InSe (space group I4/mcm) was studied in r2SCAN+rVV10, where its crystallographic density Dx equals 5.84 g/cm³, its energy relative to the most stable decomposition products equals 91 meV atom⁻¹, its energy of cohesion equals 3.24 eV per atom and its N(EF) equals 0.12 per eV per atom. When InSe (phase not stated) is measured, the density is 5.55 g/cm³.
Within r2SCAN+rVV10, BaHgSnTe4 (space group Ama2) is found to have an E_form of -0.74 eV per atom.